Calculated properties

Formula, Space group, Theory, D(E_F) [per eV per atom]
calcium gallium germanide Ca2GaGe, Amm2, DFT (r2SCAN), 0.26
CaMnSb3, Pbcm, DFT (r2SCAN), 0.23
V12Si3P, Pmmm, DFT (r2SCAN), 1.20
palladium gold boride Pd6Au2B, Fm-3m, DFT (r2SCAN), 0.26
HfZr2In intermetallic, P4/mmm, DFT (r2SCAN), 0.74
La2BC, C2/m, r2SCAN+rVV10, 0.70
γ′-Fe3PtN, -, DFT (r2SCAN), 0.66
Hg4InBr, P-1, DFT (r2SCAN), 0.11
Hf3NiIr2GaAl2, Amm2, DFT (r2SCAN), 0.27
YPt2In intermetallic, Amm2, DFT (r2SCAN), 0.31
vanadium antimonide V5Sb4, I4/m, DFT (r2SCAN), 0.31
MgHf2Zr3 intermetallic, P4/mmm, DFT (r2SCAN), 1.05